Calculated properties

InAlN₂ (P3m1), (112̄0) slab, 8.3 Å thick by PBE+D4 (remark: doubtful: it includes the strain energy of another functional's geometry) → surface energy 1.7 J/m²
RuFe₂Ni (P4/mmm) by PBE → magnetic moment 1.8 μB per atom